Simulation summary

With PBEsol on HSE06 geometries, we obtain for Ti substituting for Y in cubic yttrium sesquioxide [Ia3̄] (charge +2, spin 1/2, on the Y site with 6 O at a mean 2.28 Å, about C1 symmetry, nucleus: O with 4 Y at 2.21 to 2.38 Å, 2.75 Å from the atom with the most spin) (remark: the sign means little, as η is near 1) an oxygen-17 quadrupole coupling constant (QCC) of -2.03 MHz.
Calculations on S substituting for O next to Zn substituting for Ga in beta-gallium sesquioxide [C2/m] (charge 0, spin 1/2, on the Ga site with 4 O at a mean 1.84 Å and the O site with 3 Ga at a mean 1.91 Å, about Cs symmetry, nucleus: O with 3 Ga at 1.84 to 1.95 Å, 2.89 Å from the atom with the most spin, mean of 2 alike) with r2SCAN on HSE06 geometries (remark: this charge is never the stable one) yield an oxygen-17 quadrupole coupling constant (QCC) of 4.98 MHz and a site spin magnetisation (Voronoi-cell integration) of 0.049 electrons.
Calculations on Sc substituting for Hf in hafnium(IV) silicate (HfSiO₄) [I4₁/amd] (charge +1, spin 1, about C1 symmetry, nucleus: O with 1 Si at 1.60 Å, 1 Hf at 2.19 Å and 1 Sc at 2.29 Å, 2.73 Å from the atom with the most spin) with DFT-HSE06 (remark: a lower, rearranged state exists; the sign means little, as η is near 1) yield an oxygen-17 quadrupole coupling constant (QCC) of 3.04 MHz and an asymmetry parameter η of 0.93.
With r2SCAN on HSE06 geometries, we obtain for F substituting for O next to Ga substituting for Zr in m-zirconium(IV) oxide (charge -1, spin 1/2, on the O site with 3 Zr at a mean 2.09 Å, about C1 symmetry, nucleus: O with 1 Ga at 1.92 Å and 2 Zr at 2.01 to 2.11 Å, 1.92 Å from the atom with the most spin) (remark: this charge is never the stable one) an oxygen-17 quadrupole coupling constant (QCC) of -1.84 MHz and a site spin magnetisation (Voronoi-cell integration) of 0.048 electrons.